Calculated properties

[hybrid DFT (HSE06)] HfRh6Si4 [P-6m2], Co substituting for Rh (5-fold site), 1 in 18: substitutional energy = 1.61 eV
[hybrid DFT (HSE06)] HfIrAl₅ [P4/mmm, #123], Nb-for-Hf substitution (NbHf), 1/4 substitution: substitutional energy = 0.64 eV